Calculated properties

With rev-vdW-DF2, we obtain for the carbon-depositing step CC(O)CHC(O)O* → OC(O)CHCO* + C* on the (111) face of platinum a carbon–carbon distance in the transition structure (bond being broken) of 1.98 Å, a ν_imag of the transition state (magnitude, slab frozen) of 331 cm⁻¹, a Bader charge on the adsorbate in the transition state (net) of -0.67 e and a change in forward activation energy on including zero-point energy of -0.06 eV.
With transition-state theory with Eckart tunneling on ωB97M-V//ωB97X-D3(BJ), we obtain for the gas-phase reaction MoH2Cp2 + Si(OCH3)(OSiH3)3 → MoH(OSi(OSiH3)3)Cp2 + CH4 (second reactant: a molecular model of a methoxy group; surface modeled: silica) (remark: not checked against measurements) a log10(k_∞/cm³ molecule⁻¹ s⁻¹) at 100 °C of -55.5, a log10(k_∞/cm³ molecule⁻¹ s⁻¹) at 200 °C of -47.4, a log10(k_∞/cm³ molecule⁻¹ s⁻¹) at 300 °C of -42.0 and a log10(k_∞/cm³ molecule⁻¹ s⁻¹) at 400 °C of -38.2.
Calculations on the Ta-Y pair (Ta(Hf)–Y(Hf)) in m-HfO2 (charge +1, spin 1/2, about C1 symmetry, nucleus: Y with 7 O at 2.16 to 2.37 Å, part of the defect, 2.37 Å from the atom with the most spin) with r2SCAN on HSE06 geometries (remark: the isotropic part lacks core polarization) yield a ⁸⁹Y Fermi contact coupling a_iso of 2.65 MHz and an A_dip(⁸⁹Y) (A∥ = A_iso + 2A_dip) of -0.13 MHz.
With PBEsol, we obtain for an anatase TiO2 supercell of 16 formula units containing 4 Sb substituted for Ti and 1 Ti vacancy (lowest arrangement found, stress-free, space group P1, the ideal anatase cell's axes a ≤ b, single domain at 0 K and fixed strain) (remark: the same calculation in r2SCAN+rVV10 missed its lab check) a mean static relative permittivity of 30.9, a static dielectric constant ε_0 in the a direction of 32.1, a b-axis static k value of 42.1 and a static permittivity ε_c of 18.7.
With r2SCAN, we obtain for monoclinic intermetallic Ni3Sn4 (C2/m) (Ni3Sn4-type structure, axes b < c < a, β = 105°, in tension along [001], other stresses relaxed) a length of the most stretched Ni–Sn bond at 10% tensile strain of 3.072 Å, a length of the most stretched Ni–Sn bond at 11.2% tensile strain of 3.156 Å and a length of the most stretched Ni–Sn bond at 12.5% tensile strain of 3.475 Å.
Calculations on a 4-layer stack of MoSe2 in AbA BcB CaC BcB stacking (sites lettered from the bottom, anions in capitals) with rev-vdW-DF2 (remark: not checked against measurements; sensitive to the choice of valence shells) yield a layer-layer binding energy per vdW interface of 22.61 meV/Å^2.
With HSE06, we obtain for C on O's site next to interstitial K in α-quartz SiO2 (P3221) (in its lowest form at each charge) (remark: not checked against measurements) a hydrostatic strain-induced shift in formation energy for charge state q = -1 at ΔV/V = -1.5%, with E_F at the valence band maximum of 85 meV, a hydrostatic strain-induced shift in formation energy for charge state q = -1 at ΔV/V = +1.5%, with E_F at the valence band maximum of -73 meV, a change in defect formation energy at -2% biaxial strain in the (001) plane for charge state -1, with the Fermi level at the VBM of 250 meV, a change in defect formation energy at +2% biaxial strain in the (001) plane for charge state -1, with the Fermi level at the VBM of -194 meV, a strain-induced shift in formation energy for the lowest-energy defect orientation, uniaxial stress along [100], -1% strain, q = -1, E_F = E_VBM of 25 meV and a strain-induced shift in formation energy for the lowest-energy defect orientation, uniaxial stress along [100], +1% strain, q = -1, E_F = E_VBM of -81 meV.
With r2SCAN, we obtain for an In atom (with a share of the trapped electrons; neighbours O at 2.14, 2.21, 2.33 and 2.36 Å; nearest metal Ga at 2.86 Å; 1.87 Å from the defect) at an O vacancy holding one H (charge -1; as H on metal; the missing O was bonded to 2 In and 1 Ga; nearest metals In at 1.9 Å, Ga at 1.9 Å, In at 2.4 Å, Zn at 2.6 Å and Zn at 3.3 Å) in amorphous phase of In-Ga-Zn-O with 2:1:3 cation stoichiometry (remark: not checked against measurements; a learned potential made the glass; it may ionize in a larger cell; metals trap two of the electrons, and in HSE06 such forms are almost never as stable as charge +1; without the cell's charged background, about 0.2 eV higher per unit of positive charge; with the core hole its sign may differ) an In 1s binding energy shift in the initial-state approximation, relative to the In mean in the pristine film of 0.26 eV and an In 1s binding energy shift in the initial-state approximation, relative to the same atom without the defect of 0.14 eV.
With binary-encounter-Bethe (BEB) theory on G0W0 levels//ωB97X-D3(BJ), we obtain for gaseous HfCl(OMe)3 (name: chlorotrimethoxohafnium) (remark: not checked against measurements) a Maxwellian electron-impact ionization rate coefficient at T_e = 2 eV of 4.4e-16 m³/s, a Maxwellian electron-impact ionization rate coefficient at T_e = 3 eV of 3.9e-15 m³/s, a Maxwellian electron-impact ionization rate coefficient at T_e = 5 eV of 2.7e-14 m³/s and a Maxwellian electron-impact ionization rate coefficient at T_e = 10 eV of 1.5e-13 m³/s.
With r2SCAN+rVV10, we obtain for the reaction HF(g) → HF(surface, split or whole) on initially clean m-WO3(001) with an adsorbed HF density of 1.8 × 10¹⁴ cm⁻² (1.08 nm² cell) (remark: not checked against measurements) a ΔE_r averaged over coverage from 0 to this value of -1.08 eV and a ΔE_r averaged over the coverage interval starting at 0.9 nm⁻² and ending at this coverage of -1.29 eV.
Calculations on gaseous CaI2 (name: calcium diiodide) with binary-encounter-Bethe (BEB) theory on G0W0 levels//ωB97X-D3(BJ) (remark: not checked against measurements) yield a total electron impact ionisation cross-section at 70 eV of 14.8 Å², a total electron impact ionisation cross-section at 100 eV of 13.2 Å², a total electron impact ionisation cross-section at 200 eV of 9.26 Å², a total electron impact ionisation cross-section at 500 eV of 4.94 Å² and a total electron impact ionisation cross-section at 1000 eV of 2.88 Å².
With RPBE, we obtain for chlorine diffusion along the Σ5 (210)[001] symmetric tilt grain boundary in fcc copper (remark: the same calculation in r2SCAN missed its lab check; may depend on the cell's width) a Cl interstitial(cy) migration barrier along [1-20] of 0.93 eV.
With PBEsol, we obtain for 2D NbOI2 (monolayer, NbOI2 prototype) (at +1% biaxial strain, in a form with no polar shift, on the polar form's lattice) (remark: not checked against measurements) a ΔE relative to the polar phase of 17.44 meV per 8-atom cell.
With r2SCAN, we obtain for an In atom (with a share of the trapped electrons; neighbours O at 2.20, 2.26, 2.28, 2.40 and 2.59 Å; nearest metal In at 2.90 Å; 2.02 Å from the defect) at an O vacancy (charge 0; the missing O was bonded to 4 In; nearest metals In at 2.0 Å, In at 2.1 Å, In at 2.2 Å, In at 2.6 Å and Ga at 3.5 Å) in amorphous phase of In-Ga-Zn-O with 3:1:2 cation stoichiometry (remark: such values missed their lab check, which had only other elements; a learned potential made the glass; includes a lasting rearrangement of the glass) a C_Q (e²qQ/h) of ¹¹⁵In of -174 MHz and an electric-field-gradient (EFG) asymmetry η of 0.41.
With LAK ΔSCF on r2SCAN geometries, we obtain for a Ga atom (with a share of the trapped electrons; neighbours O at 1.85, 1.89 and 1.91 Å; nearest metal Ga at 2.44 Å; 1.5 Å from the defect) at an O vacancy (charge 0; the missing O was bonded to 2 Ga and 1 Zn; nearest metals Ga at 1.2 Å, Ga at 1.5 Å, Zn at 2.7 Å, Ga at 3.5 Å and Zn at 3.6 Å) in Ga-Zn-O in the amorphous phase (Ga:Zn at. ratio 2:1) (remark: not checked against measurements; a learned potential made the glass; includes a lasting rearrangement of the glass) a Ga 2p BE shift vs. mean Ga BE of the defect-free film of -0.30 eV.
With r2SCAN+rVV10, we obtain for the band of the twist of BH2 bonded to two Ge (mixed with the wag of H bonded to B and Ge; one mode per cell) at the reacting site after the step B2H6(g) → BH3* + BH3(g) (at the two atoms of one dimer (bare Ge and bare Ge)) on otherwise H-terminated Ge(001)-2×1 (2.6 nm² cell) (remark: the product may have lower forms) a contrib. of named motion to band of 57 %.